Calculated properties

ωB97M-V/SMD//B3LYP-D4 run on wet-etch step in which aqueous H₂PO₄⁻ breaks the Ta-O bond of the Ta₂O₅ cluster model TaO(OH)₂-OTaO(OH)₂, 3 further explicit waters, etchant at 1 mol/L, a path on which the metal first binds the new group (remark: this method missed its lab check; includes the metal's uptake of water; the metal may hold too few waters; forms with a further bridge, which can be much lower, were left out) finished: Gibbs free energy of association of the separated reactants into the reactant complex at 25 °C = -49.1 kJ mol⁻¹, ΔG‡(TS1) vs. separated reactants (Ta–O formation, 25 °C) = -36.8 kJ mol⁻¹, G(first intermediate) − G(separated reactants) at 25 °C (intermediate with the bond intact and a new non-water group on the metal) = -96.2 kJ mol⁻¹, ΔG of TS2 vs. separated reactants (H transfer, 25 °C) = -63.5 kJ mol⁻¹, free energy of intermediate 2, with the bond unbroken and a new non-aqua ligand on the metal centre, relative to the isolated reactants at 25 °C = -73.3 kJ mol⁻¹, ΔGPC relative to isolated reactants (T = 25 °C) = -39.5 kJ mol⁻¹
PBE0-D3(BJ)/SMD//B3LYP-D4 run on HCl-induced splitting of Ga(OH)₂(H₂O)-AsH₂ (GaAs model cluster) at its Ga–As bond under aqueous conditions, 3 further explicit waters, etchant at 1 mol/L, its parts already together, direct path with no adduct (remark: this method missed its lab check; includes the metal's uptake of water; the metal may hold too few waters) finished: Gibbs free energy of association of the separated reactants into the reactant complex at 25 °C = -31.1 kJ mol⁻¹, Gibbs free energy of the first transition state (H transfer) relative to the separated reactants at 25 °C = 21.4 kJ mol⁻¹, Gibbs energy of the reaction intermediate referenced to the infinitely separated reactants (bond still intact, nothing newly coordinated to the metal except water, 25 °C) = 3.3 kJ mol⁻¹, Gibbs energy of the second transition state relative to the separated reactants (Ga-Cl forms and Ga-As breaks, 25 °C) = 10.9 kJ/mol, ΔGPC relative to isolated reactants (T = 25 °C) = -34.5 kJ mol⁻¹
PBE0-D3(BJ)/SMD//B3LYP-D4 run on aqueous oxidation of the Si-H bond of Si(SiH3)(PH2)(OH)-H (a cluster model of silicon with phosphorus) by peracetic acid, 3 further explicit waters, etchant at 1 mol/L, multistep oxidation (remark: this method missed its lab check) finished: Gibbs free energy of association of the separated reactants into the reactant complex at 25 °C = 13.9 kJ mol⁻¹, free energy of activation from the separated reactants to the first transition state at 25 °C (Si–O bond formation with 2 hydrogen transfers) = 70.7 kJ mol⁻¹, G(adduct intermediate) − G(separated reactants) at 25 °C = 67.6 kJ mol⁻¹, ΔG(TS2) vs. separated reactants (O–H formation, Si–H and O–O scission, H transfer, 25 °C) = 94.6 kJ mol⁻¹, ΔGPC relative to isolated reactants (T = 25 °C) = -423.3 kJ mol⁻¹
ωB97M-V/SMD//B3LYP-D4 run on H₃PO₄-assisted hydrolysis of the B–N bond in the SiBN cluster model B(OH)₂-NHSiH₃ in aqueous solution, 3 further explicit waters, etchant at 1 mol/L, associative path (remark: this method missed its lab check) finished: Gibbs free energy of association of the separated reactants into the reactant complex at 25 °C = 21.7 kJ mol⁻¹, ΔG‡(TS1) vs. separated reactants (B–O formation, 25 °C) = 60.7 kJ mol⁻¹, Gibbs free energy of the first intermediate (adduct) relative to the separated reactants at 25 °C = 26.7 kJ mol⁻¹, ΔG of the second intermediate vs. separated reactants (adduct, 25 °C) = 15.3 kJ mol⁻¹, free energy at 25 °C of the third activated complex (cleavage of the B-N bond) with the separated reactants taken as zero = 27.5 kJ mol⁻¹, ΔGPC relative to isolated reactants (T = 25 °C) = -18.8 kJ mol⁻¹
r2SCAN-D4/SMD//B3LYP-D4 run on the aqueous cleavage of the Si-O bond of Si(OH)F2-OH by HF with H3O⁺, 3 further explicit waters, etchant at 1 mol/L, its parts already together, associative path (remark: this method missed its lab check) finished: Gibbs free energy of association of the separated reactants into the reactant complex at 25 °C = 24.2 kJ mol⁻¹, ΔG‡(TS1) vs. separated reactants (Si–F formation, 25 °C) = 42.7 kJ mol⁻¹, Gibbs free energy of the first intermediate (adduct) relative to the separated reactants at 25 °C = 15.1 kJ mol⁻¹, ΔG of TS2 vs. separated reactants (H transfer, 25 °C) = 14.1 kJ mol⁻¹, ΔG of the second intermediate vs. separated reactants (adduct, 25 °C) = 8.9 kJ mol⁻¹, free energy at 25 °C of the third activated complex (cleavage of the Si-O bond) with the separated reactants taken as zero = 25.9 kJ mol⁻¹
ωB97M-V/SMD//B3LYP-D4 run on aqueous cleavage of the Si-O bond of Si(CH2Cl)(OH)2-OSiH3 (a cluster model of a low-k film or a silane's monolayer) by HF, 3 further explicit waters, etchant at 1 mol/L, associative path (remark: this method missed its lab check) finished: Gibbs free energy of association of the separated reactants into the reactant complex at 25 °C = 19.3 kJ mol⁻¹, free energy of activation from the separated reactants to the first transition state at 25 °C (Si–F bond formation with 2 hydrogen transfers) = 54.6 kJ mol⁻¹, Gibbs free energy of the first intermediate (adduct) relative to the separated reactants at 25 °C = 51.7 kJ mol⁻¹, ΔG of the second intermediate vs. separated reactants (adduct, 25 °C) = 44.3 kJ mol⁻¹, ΔGPC relative to isolated reactants (T = 25 °C) = 14.2 kJ mol⁻¹
LC-ωPBE-D3(BJ)/SMD//B3LYP-D4 run on hydrolytic splitting of the BF₂-OSi(OH)₃ cluster (borosilicate glass model) at its B-O linkage by H₃O⁺ in acidic aqueous solution, 3 further explicit waters, etchant at 1 mol/L, associative path (remark: this method missed its lab check; probably too high, as the hydronium must stay beside the bond) finished: Gibbs free energy of association of the separated reactants into the reactant complex at 25 °C = 33.9 kJ mol⁻¹, activation free energy ΔG‡ from the isolated reactants to TS1 at 25 °C (H transfer with formation of the B-O bond) = 34.7 kJ mol⁻¹, Gibbs free energy of the first intermediate (adduct) relative to the separated reactants at 25 °C = 3.8 kJ mol⁻¹, ΔG of the second intermediate vs. separated reactants (adduct, 25 °C) = 11.4 kJ mol⁻¹, ΔGPC relative to isolated reactants (T = 25 °C) = 11.8 kJ mol⁻¹
PBE0-D3(BJ)/SMD//B3LYP-D4 run on Si(OH)F₂-OSiH₃ + 2 HF reaction (aqueous, Si-O cleavage, SiO₂ cluster model), 3 further explicit waters, etchant at 1 mol/L, its parts already together, associative path (remark: this method missed its lab check) finished: Gibbs free energy of association of the separated reactants into the reactant complex at 25 °C = 25.7 kJ mol⁻¹, ΔG‡(TS1) vs. separated reactants (Si–F formation, 25 °C) = 39.9 kJ mol⁻¹, Gibbs free energy of the first intermediate (adduct) relative to the separated reactants at 25 °C = 19.0 kJ mol⁻¹, Gibbs free energy of TS2 (2 H transfers) relative to the separated reactants at 25 °C = 33.0 kJ mol⁻¹, ΔG of the second intermediate vs. separated reactants (adduct, 25 °C) = 34.4 kJ mol⁻¹, Gibbs energy of the fourth transition state relative to the separated reactants (Si-F forms and H transfer, 25 °C) = 38.9 kJ/mol
ωB97M-V/SMD//B3LYP-D4 run on etch reaction of GeH₂(GeH₃)-GeH₃ with N(CH₃)₄⁺/OH⁻ (germanium cluster model, Ge-Ge bond breaking, aqueous), 3 further explicit waters, etchant at 1 mol/L, its parts already together, direct path with no adduct (remark: this method missed its lab check) finished: Gibbs free energy of association of the separated reactants into the reactant complex at 25 °C = 20.2 kJ mol⁻¹, Gibbs free energy of the intermediate (bond cleaved, new group on the central atom) relative to the separated reactants at 25 °C = 74.0 kJ mol⁻¹, ΔG of TS2 vs. separated reactants (H transfer, 25 °C) = 100.5 kJ mol⁻¹, ΔGPC relative to isolated reactants (T = 25 °C) = 31.0 kJ mol⁻¹
LC-ωPBE-D3(BJ)/SMD//B3LYP-D4 run on wet-etch step in which aqueous OH⁻ breaks the Ga-Sb bond of the GaSb cluster model GaCl₂(H₂O)-SbH₂, 3 further explicit waters, etchant at 1 mol/L, hydrolysis (remark: this method missed its lab check; includes the metal's uptake of water; the metal may hold too few waters) finished: Gibbs free energy of association of the separated reactants into the reactant complex at 25 °C = -61.1 kJ mol⁻¹, transition-state free energy at 25 °C for gallium–oxygen bond formation, gallium–antimony bond cleavage and 2 hydrogen transfers, referenced to infinitely separated reactants = 104.2 kJ mol⁻¹, ΔGPC relative to isolated reactants (T = 25 °C) = -51.8 kJ mol⁻¹
PBE0-D3(BJ)/SMD//B3LYP-D4 run on breaking of the Sn-O bond in a cluster model of SnO₂, Sn(OH)₃-OSn(OH)₃, on reaction with F⁻ in the aqueous phase, 6 further explicit waters, etchant at 1 mol/L, a path on which the metal first binds the new group (remark: this method missed its lab check; includes the metal's uptake of water; the metal may hold too few waters; forms with a further bridge, which can be much lower, were left out) finished: Gibbs free energy of association of the separated reactants into the reactant complex at 25 °C = -98.0 kJ mol⁻¹, activation free energy ΔG‡ from the isolated reactants to TS1 at 25 °C (H transfer with formation of the Sn-F bond) = -59.8 kJ mol⁻¹, G(first intermediate) − G(separated reactants) at 25 °C (intermediate with the bond intact and a new non-water group on the metal) = -120.0 kJ mol⁻¹, ΔG of TS2 vs. separated reactants (H transfer, 25 °C) = -59.9 kJ mol⁻¹, free energy of intermediate 2, with the bond unbroken and a new non-aqua ligand on the metal centre, relative to the isolated reactants at 25 °C = -64.1 kJ mol⁻¹, ΔGPC relative to isolated reactants (T = 25 °C) = -83.1 kJ mol⁻¹
PBE0-D3(BJ)/SMD//B3LYP-D4 run on cleavage of the Si–Si bond in the Si cluster model Si(OH)₃-SiH₃ by aqueous F⁻, 4 further explicit waters, etchant at 1 mol/L, associative path (remark: this method missed its lab check) finished: Gibbs free energy of association of the separated reactants into the reactant complex at 25 °C = 2.3 kJ mol⁻¹, ΔG‡(TS1) vs. separated reactants (Si–F formation, 25 °C) = 43.9 kJ mol⁻¹, Gibbs free energy of the first intermediate (adduct) relative to the separated reactants at 25 °C = 25.5 kJ mol⁻¹, relative Gibbs energy of TS2 (Si-Si cleavage, 25 °C, separated reactants = 0) = 45.7 kJ mol⁻¹, relative Gibbs energy ΔG of INT2 (bond cleaved, incoming group bound to the central atom, 25 °C, separated reactants as zero) = 14.1 kJ mol⁻¹, Gibbs free energy of TS3 (H transfer) relative to the separated reactants at 25 °C = 14.1 kJ mol⁻¹
ωB97M-V/C-PCM//B3LYP-D4 run on the aqueous cleavage of the Hf-O bond of Hf(OH)3-OZr(OH)3 (a cluster model of doped or mixed HfO2) by H2O2 (keeping its O-O bond), 3 further explicit waters, etchant at 1 mol/L, a path on which the metal first binds the new group (remark: this method missed its lab check; includes the metal's uptake of water; the metal may hold too few waters; forms with a further bridge, which can be much lower, were left out) finished: Gibbs free energy of association of the separated reactants into the reactant complex at 25 °C = -63.5 kJ mol⁻¹, ΔG‡(TS1) vs. separated reactants (Hf–O formation, 25 °C) = -58.6 kJ mol⁻¹, G(first intermediate) − G(separated reactants) at 25 °C (intermediate with the bond intact and a new non-water group on the metal) = -107.2 kJ mol⁻¹, ΔG of TS2 vs. separated reactants (H transfer, 25 °C) = -97.5 kJ mol⁻¹, free energy of intermediate 2, with the bond unbroken and a new non-aqua ligand on the metal centre, relative to the isolated reactants at 25 °C = -105.0 kJ mol⁻¹, Gibbs free energy of the third transition state (Hf–O bond formation with 2 H transfers) relative to the separated reactants at 25 °C = -91.5 kJ mol⁻¹
LC-ωPBE-D3(BJ)/SMD//B3LYP-D4 run on breaking of the Si-Ge bond in a cluster model of SiGe, SiH₂(OH)-Ge(SiH₃)₃, on reaction with F⁻ in the aqueous phase, 3 further explicit waters, etchant at 1 mol/L, associative path (remark: this method missed its lab check) finished: Gibbs free energy of association of the separated reactants into the reactant complex at 25 °C = 20.0 kJ mol⁻¹, ΔG‡(TS1) vs. separated reactants (Si–F formation, 25 °C) = 45.1 kJ mol⁻¹, Gibbs free energy of the first intermediate (adduct) relative to the separated reactants at 25 °C = 35.3 kJ mol⁻¹, ΔG_TS2 relative to the free reactants (Si-Ge breaking, T = 25 °C) = 63.5 kJ mol⁻¹, relative Gibbs energy ΔG of INT2 (bond cleaved, incoming group bound to the central atom, 25 °C, separated reactants as zero) = 21.9 kJ mol⁻¹, Gibbs free energy of TS3 (H transfer) relative to the separated reactants at 25 °C = 35.8 kJ mol⁻¹
r2SCAN-D4/SMD//B3LYP-D4 run on oxidation of the Ge–H bond in the germanium cluster model GeH(GeH₃)₂-H by HO₂⁻ in water, 2 further explicit waters, etchant at 1 mol/L, one-step oxidation (remark: this method missed its lab check) finished: Gibbs free energy of association of the separated reactants into the reactant complex at 25 °C = 26.8 kJ mol⁻¹, ΔG‡ relative to separated reactants (Ge-O and H-O forming, Ge-H and O-O breaking, 25 °C) = 83.2 kJ mol⁻¹, ΔGPC relative to isolated reactants (T = 25 °C) = -335.8 kJ mol⁻¹
PBE0-D3(BJ)/SMD//B3LYP-D4 run on oxidation of the Ge–H bond in the Ge cluster model Ge(GeH₃)₂(OH)-H by peracetic acid in aqueous solution, 3 further explicit waters, etchant at 1 mol/L, one-step oxidation (remark: this method missed its lab check) finished: Gibbs free energy of association of the separated reactants into the reactant complex at 25 °C = 12.2 kJ mol⁻¹, ΔG‡ relative to separated reactants (Ge-O and H-O forming, Ge-H and O-O breaking, 25 °C) = 85.2 kJ mol⁻¹, ΔGPC relative to isolated reactants (T = 25 °C) = -367.4 kJ mol⁻¹
ωB97M-V/SMD//B3LYP-D4 run on attack of aqueous F⁻, accompanied by NH₄⁺, on SiGe (modeled by the Si(GeH₃)(OH)₂-GeH₃ cluster) with rupture of the Si–Ge bond, 3 further explicit waters, etchant at 1 mol/L, its parts already together, associative path (remark: this method missed its lab check) finished: Gibbs free energy of association of the separated reactants into the reactant complex at 25 °C = 10.1 kJ mol⁻¹, ΔG‡(TS1) vs. separated reactants (Si–F formation, 25 °C) = 35.0 kJ mol⁻¹, Gibbs free energy of the first intermediate (adduct) relative to the separated reactants at 25 °C = 18.3 kJ mol⁻¹, ΔG_TS2 relative to the free reactants (Si-Ge breaking, T = 25 °C) = 30.9 kJ mol⁻¹, relative Gibbs energy ΔG of INT2 (bond cleaved, incoming group bound to the central atom, 25 °C, separated reactants as zero) = 11.1 kJ mol⁻¹, Gibbs free energy of TS3 (H transfer) relative to the separated reactants at 25 °C = 19.3 kJ mol⁻¹
PBE0-D3(BJ)/SMD//B3LYP-D4 run on the aqueous oxidation of the Ge-Si bond of GeH(SiH3)(OH)-SiH3 (a cluster model of SiGe) by peracetic acid, 3 further explicit waters, etchant at 1 mol/L, multistep oxidation (remark: this method missed its lab check) finished: Gibbs free energy of association of the separated reactants into the reactant complex at 25 °C = 16.1 kJ mol⁻¹, ΔG‡(TS1) vs. separated reactants (Si–O formation, 25 °C) = 72.5 kJ mol⁻¹, Gibbs energy of the uncleaved intermediate referenced to infinitely separated reactants at 25 °C = 55.2 kJ mol⁻¹, Gibbs energy of the second transition state relative to the separated reactants (Ge-O forms, Ge-Si breaks, O-O breaks and 2 H transfers, 25 °C) = 63.3 kJ/mol, ΔGPC relative to isolated reactants (T = 25 °C) = -413.7 kJ mol⁻¹
LC-ωPBE-D3(BJ)/SMD//B3LYP-D4 run on the aqueous cleavage of the Si-O bond of Si(OH)3-OSO2OH (a cluster model of SiO2 in sulfuric acid) by OH⁻, 3 further explicit waters, etchant at 1 mol/L, associative path (remark: this method missed its lab check) finished: Gibbs free energy of association of the separated reactants into the reactant complex at 25 °C = -134.1 kJ mol⁻¹, ΔG‡(TS1) vs. separated reactants (Si–O formation, 25 °C) = -94.5 kJ mol⁻¹, G(adduct intermediate) − G(separated reactants) at 25 °C = -107.1 kJ mol⁻¹, G_rel of the second TS (Si–O bond rupture with 2 H transfers, 25 °C, isolated reactants = 0) = -97.6 kJ mol⁻¹, ΔGPC relative to isolated reactants (T = 25 °C) = -140.6 kJ mol⁻¹
r2SCAN-D4/SMD//B3LYP-D4 run on the aqueous oxidation of the Si-H bond of Si(GeH3)F2-H (a cluster model of SiGe) by HO2⁻, 3 further explicit waters, etchant at 1 mol/L, multistep oxidation (remark: this method missed its lab check) finished: Gibbs free energy of association of the separated reactants into the reactant complex at 25 °C = 15.6 kJ mol⁻¹, G(adduct intermediate) − G(separated reactants) at 25 °C = -52.6 kJ mol⁻¹, ΔG(TS2) vs. separated reactants (O–H formation, Si–H and O–O scission, H transfer, 25 °C) = -30.8 kJ mol⁻¹, ΔGPC relative to isolated reactants (T = 25 °C) = -494.7 kJ mol⁻¹
ωB97M-V/SMD//B3LYP-D4 run on wet-etch step in which aqueous HF₂⁻ breaks the Si-C bond of the SiCN cluster model Si(NH₂)₃-CH₂SiH₃, 3 further explicit waters, etchant at 1 mol/L, associative path (remark: this method missed its lab check) finished: Gibbs free energy of association of the separated reactants into the reactant complex at 25 °C = 18.3 kJ mol⁻¹, ΔG‡(TS1) vs. separated reactants (Si–F formation, 25 °C) = 28.6 kJ mol⁻¹, Gibbs free energy of the first intermediate (adduct) relative to the separated reactants at 25 °C = -15.9 kJ mol⁻¹, ΔG‡ of TS2 (Si–O bond making with H transfer, 25 °C) measured from the separated reactants = 68.2 kJ mol⁻¹, ΔG of the second intermediate vs. separated reactants (adduct, 25 °C) = -6.2 kJ mol⁻¹, Gibbs energy of the third transition state relative to the separated reactants (Si-C breaks and H transfer, 25 °C) = 92.8 kJ/mol
r2SCAN-D4/SMD//B3LYP-D4 run on oxidative reaction of CH3C(O)OOH with the Si–Si linkage of the silicon model cluster Si(SiH₃)₃–SiH₃ in aqueous medium, 3 further explicit waters, etchant at 1 mol/L, one-step oxidation (remark: this method missed its lab check) finished: Gibbs free energy of association of the separated reactants into the reactant complex at 25 °C = 24.6 kJ mol⁻¹, Gibbs energy of the transition state relative to the separated reactants (2 Si-O bonds form, Si-Si breaks, O-O breaks and 3 H transfers, 25 °C) = 69.3 kJ/mol, ΔGPC relative to isolated reactants (T = 25 °C) = -425.6 kJ mol⁻¹
ωB97M-V/SMD//B3LYP-D4 run on bond-cleaving attack of F⁻ in water on the Ge–N bond of Ge(OH)₃-NHGe(OH)₃ (a model cluster for an oxidized Ge nitride surface), 3 further explicit waters, etchant at 1 mol/L, associative path (remark: this method missed its lab check) finished: Gibbs free energy of association of the separated reactants into the reactant complex at 25 °C = 12.8 kJ mol⁻¹, ΔG‡(TS1) vs. separated reactants (Ge–F formation, 25 °C) = 19.3 kJ mol⁻¹, Gibbs free energy of the first intermediate (adduct) relative to the separated reactants at 25 °C = 2.9 kJ mol⁻¹, ΔG of TS2 vs. separated reactants (H transfer, 25 °C) = 51.0 kJ mol⁻¹, ΔG of the second intermediate vs. separated reactants (adduct, 25 °C) = 18.2 kJ mol⁻¹, free energy of adduct intermediate IM3 with respect to the isolated reactants at 25 °C = 30.0 kJ mol⁻¹
PBE0-D3(BJ)/SMD//B3LYP-D4 run on reaction GeH₂(GeH₃)-GeH₃ + H₂F₃⁻ (Ge-Ge cleavage, aqueous, Ge cluster model), 3 further explicit waters, etchant at 1 mol/L, direct path with no adduct (remark: this method missed its lab check) finished: Gibbs free energy of association of the separated reactants into the reactant complex at 25 °C = 29.0 kJ mol⁻¹, Gibbs free energy of the transition state (Ge–F formation, Ge–Ge cleavage and 3 H transfers) relative to the separated reactants at 25 °C = 155.6 kJ mol⁻¹, ΔGPC relative to isolated reactants (T = 25 °C) = 55.4 kJ mol⁻¹